DFT results

Q: What does LDA give for Al substituting for Co in HfCoSi (Pnma) (25% Al)?
A: The D(E) averaged from about 0.4 eV below to about 0.4 eV above EF is 0.554 states/eV per atom.

Q: What does HSE give for MgH6Cu3O6Cl2 (P-3m1)?
A: The theoretical gap between the highest occupied and lowest unoccupied levels is 3.803 eV and the largest local magnetic moment (spin contribution) is 0.766 μB.

Q: What does LDA give for LiH3S2 (C2/m) (remark: doubtful: it includes the strain energy of another functional's geometry)?
A: The heat of formation is -0.55 eV atom⁻¹.

Q: What does r2SCAN+SOC give for In substituting for Ge (site 1 of 3) in SnGe7 (R3) (1 in 28)?
A: The D(E) averaged from about 0.4 eV below to about 0.4 eV above EF is 0.199 states/eV per atom.